[DFT-PBE] Nb2AsP (space group Imm2), neutral P vacancy, 36-atom cell: density of states within about 0.4 eV of the Fermi energy = 0.405 states/eV per atom
[DFT-r2SCAN] GeCSi6 (space group R3), Sb substituting for Ge, 1 in 4 (remark: doubtful): density of states within about 0.4 eV of the Fermi energy = 0.178 states/eV per atom
[DFT-r2SCAN] CdCuSe2 (space group R3m), Cl(Se) (next to 1 Cd and 3 Cu), 12.5% Cl substitution: density of states within about 0.4 eV of the Fermi energy = 0.501 states/eV per atom
[optB88-vdW] AlB2-type ZrB2: density of states within about 0.4 eV of the Fermi energy = 0.097 states/eV per atom
[DFT (LDA)] L11 NiCu (space group R-3m) (remark: doubtful): density of states within about 0.4 eV of the Fermi energy = 0.921 states/eV per atom
[DFT-PBE] PtHg2GaPb2 (space group R-3m), Al substituting for Pt, 1 in 4: density of states within about 0.4 eV of the Fermi energy = 0.411 states/eV per atom
[DFT (LDA)] MoN (space group P31c), neutral O(i), 48 atoms per supercell: density of states within about 0.4 eV of the Fermi energy = 0.386 states/eV per atom
[AM05] monoclinic Nb6C5 (space group C2/m), O substituting for C (site 3 of 3), 20% O: density of states within about 0.4 eV of the Fermi energy = 0.447 states/eV per atom
[r²SCAN+rVV10] SbBN2 (space group P3m1), S(N) (site 4 of 4), substituted fraction x = 1/16 (remark: doubtful): density of states within about 0.4 eV of the Fermi energy = 0.129 states/eV per atom
[DFT-r2SCAN] Ta2Mo2SSe7 (space group P3m1), neutral V(Ta) (next to 3 S and 3 Se), 36 atoms per supercell: density of states within about 0.4 eV of the Fermi energy = 0.268 states/eV per atom
[DFT-PBEsol] hP12-WB2 (space group P6_3/mmc), P(B) (site 3 of 3), substituted fraction x = 1/32: density of states within about 0.4 eV of the Fermi energy = 0.292 states/eV per atom
[GFN1-xTB (tight binding)] TaW2MoS8 (space group P-6m2), N(S) (site 4 of 4), substituted fraction x = 1/24: density of states within about 0.4 eV of the Fermi energy = 0.230 states/eV per atom
[vdW-DF-cx] WSiC2 (space group R3m), N(C) (4-fold site), substituted fraction x = 1/14: density of states within about 0.4 eV of the Fermi energy = 0.389 states/eV per atom
[DFT-PBE] AgHf2Sb3 (space group P-4m2), neutral Ag(Hf), 24 atoms per supercell (remark: doubtful: the average over energy may be far from the value at the Fermi level itself, and can even change the other way): density of states within about 0.4 eV of the Fermi energy = 0.469 states/eV per atom
[DFT-PBE] Y3ScCu4 (space group Im-3m): density of states within about 0.4 eV of the Fermi energy = 0.762 states/eV per atom, G_VRH = 34.70 GPa, Young's modulus E in the Hill approximation = 89.95 GPa, highest Γ-point phonon frequency of the simulation cell = 168.1 cm⁻¹, enthalpy of mixing ΔH_mix from the Pm-3m end members YCu and ScCu = 21.09 meV/atom
[DFT-PBE] WGeSi (space group I4mm), neutral Si(Ge), 27 atoms per supercell: density of states within about 0.4 eV of the Fermi energy = 0.208 states/eV per atom